- CdCN2 in I-42d: DFT-r2SCAN mh* (harmonic average over directions) 1.707 m_0
- SrGeS2 in R-3m: GLLB-SC (remark: doubtful) mh* (harmonic average over directions) 0.658 m_0
- AgCdSbO4 in I-4: DFT-r2SCAN mh* (harmonic average over directions) 2.495 m_0
- SrLaYF8 in C2: vdW-DF-cx (remark: doubtful) mh* (harmonic average over directions) 2.748 m_0
- Cs2Au2ZnHgTe4 in C222: TASK mh* (harmonic average over directions) 0.685 m_0
- BaCa3O4 in P6_3/mmc: DFT-PBEsol mh* (harmonic average over directions) 0.690 m_0, Hill shear modulus 43.62 GPa, Hill-averaged Young's modulus 113.5 GPa, elastic stiffness constant C11 152.8 GPa, elastic stiffness constant C12 80.92 GPa, elastic stiffness constant C13 36.43 GPa
- NaLiBaSnO4 in I-4: r2SCAN+D3(BJ) mh* (harmonic average over directions) 2.032 m_0, max. Γ phonon freq. (computed cell) 645.4 1/cm, ΔH_mix relative to Li2BaSnO4 (I-42m) and Na2BaSnO4 (I-42m) -13.81 meV/atom
- Rb2TeBr4I2 in C2/m: optB86b-vdW mh* (harmonic average over directions) 1.193 m_0
- Rb2LaYTe4 in P2/m: r2SCAN+D3(BJ)-ATM mh* (harmonic average over directions) 0.442 m_0
- CaGa2SiN4 in I-42m: DFT-PBEsol mh* (harmonic average over directions) 1.006 m_0, Hill shear modulus 69.47 GPa, Hill-averaged Young's modulus 180.9 GPa, elastic stiffness constant C11 312.1 GPa, elastic stiffness constant C12 113.2 GPa
- CsInBr3 in Imm2: DFT-r2SCAN (remark: doubtful) mh* (harmonic average over directions) 1.776 m_0
- YGaSe2 in Pm: mBEEF mh* (harmonic average over directions) 0.117 m_0
- KNa2AsS4 in I-42m: r2SCAN+rVV10 mh* (harmonic average over directions) 1.597 m_0
- In2Ga2Se3S in Pm: DFT-r2SCAN mh* (harmonic average over directions) 0.654 m_0, max. Γ phonon freq. (computed cell) 395.7 1/cm, ΔH_mix relative to InGaS2 (P21/m) and InGaSe2 (P21/m) -0.674 meV/atom
- LiBeP in R-3m: TASK mh* (harmonic average over directions) 0.372 m_0
- Tl2MgGeS4 in I-42m: r2SCAN+SOC mh* (harmonic average over directions) 0.726 m_0